Calculated properties

## CuSi in #71
GGA-PBEsol results
ΔH_f: 0.00 eV atom⁻¹

## β-HgS in F-43m
MACE-MPA-0 (machine-learned potential) results
ΔH_f: -0.14 eV atom⁻¹
measured: formation enthalpy = -54 kJ/mol (β, cubic)

## LiScNiPb in F-43m
mBEEF results
ΔH_f: -0.53 eV atom⁻¹

## Sr2Bi2O7 in Imma
HSE06 hybrid DFT results
ΔH_f: -1.67 eV atom⁻¹

## NaIrS₂ in #164
mBEEF results
ΔH_f: -0.74 eV atom⁻¹

## Hf₃TiC₂N₂ in #187
SG4 results
ΔH_f: -1.24 eV atom⁻¹

## Sr₂ScLaIr in #123
AM05 results
ΔH_f: 0.14 eV atom⁻¹

## Sb₃Al₃N₂As₄ in #156
r2SCAN meta-GGA results
ΔH_f: 0.01 eV atom⁻¹